r2SCAN+rVV10 run on α-quartz SiO2(10-10) with 7.6 vicinal silanols per nm², after adsorbing 6.1 HCl per nm², 1.31 nm² cell (remark: from a provisional projection) finished: mean ICOHP of the intact back bonds to O before the modification (surface Si bonded to 1 Cl of the added atoms) = -8.96 eV, mean ICOHP of the intact back bonds to O after the modification (surface Si bonded to 1 Cl of the added atoms) = -8.81 eV
r2SCAN+rVV10 run on hydroxyl-terminated cubic bixbyite Y2O3(111) carrying 3.1 bridging OH groups per nm², after 0.5 OH groups per nm² were each replaced by one Br, 1.94 nm^2 surface supercell (remark: from a provisional projection) finished: mean ICOHP of the intact back bonds to O before the modification (surface Y bonded to 1 Br of the added atoms) = -3.66 eV, mean ICOHP of the intact back bonds to O after the modification (surface Y bonded to 1 Br of the added atoms) = -3.74 eV
r2SCAN+rVV10 run on initially bare amorphous InGaZnO4, after adsorbing 7.7 HCl per nm², 1.16 nm² cell (remark: a rebuilt layer, which a real surface needn't reach; from a provisional projection; one patch of a glass that a learned potential made) finished: mean ICOHP of the intact back bonds to O before the modification (lifted surface Zn bonded to 3 Cl of the added atoms) = -0.96 eV, mean ICOHP of the intact back bonds to O after the modification (lifted surface Zn bonded to 3 Cl of the added atoms) = -1.63 eV
r2SCAN+rVV10 run on pristine rutile GeO2(110) after adsorption of 1.9 HBr/nm², 1.07 nm^2 surface supercell (remark: from a provisional projection; sensitive to the slab's thickness) finished: mean ICOHP of the intact back bonds to O before the modification (surface Ge bonded to 1 Br of the added atoms) = -6.25 eV, mean ICOHP of the intact back bonds to O after the modification (surface Ge bonded to 1 Br of the added atoms) = -5.29 eV